First-principles data

We ran DFT-HSE06 on SnCu2Au3 (R32, no. 155) and found that its volume is 18.5 Å³/atom.

We ran DFT-PBEsol on Sn2GeSi (P-4m2, no. 115) (at 8 GPa) and found that its volume is 24.9 Å³/atom.

When BiTaLi2O6 (R3, no. 146) is calculated with MACE-MPA-0 (machine-learned potential), the volume is 11.6 Å³/atom.

When Cu2Ga2SeTe3 (C2) is calculated with DFT-HSE06, the volume is 26.2 Å³/atom.

We ran PET-MAD-S 1.6 (machine-learned potential) on TaLuS4 (C2/c, no. 15) (+0.5% uniaxial strain along [001]) and found that its volume is 21.0 Å³/atom.

We ran MACE-MPA-0 (machine-learned potential) on NbLu2KO6 (R3, no. 146) and found that its volume is 14.4 Å³/atom.

We ran SCAN+rVV10 on TiP-type MoC and found that its volume is 10.4 Å³/atom.

We ran DFT-HSE06 on MoPt2-type Pt2W (-1.5% uniaxial strain along [100]) and found that its volume is 14.9 Å³/atom.